Within r2SCAN+rVV10, a free-standing (100) film of 6 cation layers cut from β (C2/m) Ga2O3 (indexed on a 12.2 × 3.0 × 5.8 Å cell, 2×1 cell, bare, doped with 2 Mg for Ga and 1 O vacancy per 35 Å² cell, dopants in the outermost cation layer) (remark: not checked against measurements) is found to have an average bond-vector distortion on doping, cation layer 1 counted from the dopant side of 0.68 angstrom, an average bond-vector distortion on doping, cation layer 2 counted from the dopant side of 0.12 angstrom, an average bond-vector distortion on doping, cation layer 3 counted from the dopant side of 0.02 angstrom, an average bond-vector distortion on doping, cation layer 4 counted from the dopant side of 0.01 angstrom, an average bond-vector distortion on doping, cation layer 5 counted from the dopant side of 0.00 angstrom and an average bond-vector distortion on doping, cation layer 6 counted from the dopant side of 0.00 angstrom.
anatase TiO2 (101) (bulk I41/amd, free-standing slab, 6 cation layers) (2×1 lateral cell (39 Å²), no adsorbates, 1 substitutional Y at Ti sites and 1 H_i, dopants in the subsurface cation layer) was studied in r2SCAN+rVV10 (remark: not checked against measurements), where its average bond-vector distortion on doping, cation layer 1 counted from the dopant side equals 0.14 angstrom, its average bond-vector distortion on doping, cation layer 2 counted from the dopant side equals 0.23 angstrom, its average bond-vector distortion on doping, cation layer 3 counted from the dopant side equals 0.06 angstrom, its average bond-vector distortion on doping, cation layer 4 counted from the dopant side equals 0.03 angstrom, its average bond-vector distortion on doping, cation layer 5 counted from the dopant side equals 0.01 angstrom and its average bond-vector distortion on doping, cation layer 6 counted from the dopant side equals 0.01 angstrom.
Within r2SCAN+rVV10, a free-standing (-111) film of 6 cation layers cut from monoclinic (P21/c) Hf0.5Zr0.5O2 (Hf and Zr in alternate planes, with 2 H2O taken up on each face, doped with 1 Ge for Hf per 44 Å² cell, dopants in the second cation layer at the face with the higher vacuum level before doping) (remark: not checked against measurements; sensitive to the arrangement of H) is found to have an average change in bond vectors upon doping, cation layer 1 counted from the side whose vacuum level is higher before doping of 0.11 angstrom, an average change in bond vectors upon doping, cation layer 2 counted from the side whose vacuum level is higher before doping of 0.22 angstrom, an average change in bond vectors upon doping, cation layer 3 counted from the side whose vacuum level is higher before doping of 0.08 angstrom, an average change in bond vectors upon doping, cation layer 4 counted from the side whose vacuum level is higher before doping of 0.02 angstrom, an average change in bond vectors upon doping, cation layer 5 counted from the side whose vacuum level is higher before doping of 0.01 angstrom and an average change in bond vectors upon doping, cation layer 6 counted from the side whose vacuum level is higher before doping of 0.01 angstrom.
a free-standing ZrO2 slab (parent phase: tetragonal P42/nmc, orientation: (101), cation layers: 6) (indices referred to a 3.6 × 3.6 × 5.2 Å cell, clean surfaces, 2 Sm substituting for Zr and 1 O vacancy per 45 Å² surface cell, dopants in the top cation layer) was studied in r2SCAN+rVV10 (remark: not checked against measurements), where its average bond-vector distortion on doping, cation layer 1 counted from the dopant side equals 0.50 angstrom, its average bond-vector distortion on doping, cation layer 2 counted from the dopant side equals 0.28 angstrom, its average bond-vector distortion on doping, cation layer 3 counted from the dopant side equals 0.10 angstrom, its average bond-vector distortion on doping, cation layer 4 counted from the dopant side equals 0.02 angstrom, its average bond-vector distortion on doping, cation layer 5 counted from the dopant side equals 0.02 angstrom and its average bond-vector distortion on doping, cation layer 6 counted from the dopant side equals 0.06 angstrom.
Within r2SCAN+rVV10, a free-standing (101) film of 6 cation layers cut from tetragonal (P42/nmc) Hf0.5Zr0.5O2 (indexed on a 3.6 × 3.6 × 5.2 Å cell, Hf and Zr in alternate planes, with 2 H2O taken up on each face, doped with 1 Sr for Hf and 1 O vacancy per 45 Å² cell, dopants in the second cation layer at the face with the higher vacuum level before doping) (remark: not checked against measurements; includes a lasting rearrangement of the host; sensitive to the arrangement of H) is found to have an average change in bond vectors upon doping, cation layer 1 counted from the side whose vacuum level is higher before doping of 0.66 angstrom, an average change in bond vectors upon doping, cation layer 2 counted from the side whose vacuum level is higher before doping of 0.53 angstrom, an average change in bond vectors upon doping, cation layer 3 counted from the side whose vacuum level is higher before doping of 0.22 angstrom, an average change in bond vectors upon doping, cation layer 4 counted from the side whose vacuum level is higher before doping of 0.08 angstrom, an average change in bond vectors upon doping, cation layer 5 counted from the side whose vacuum level is higher before doping of 0.04 angstrom and an average change in bond vectors upon doping, cation layer 6 counted from the side whose vacuum level is higher before doping of 0.02 angstrom.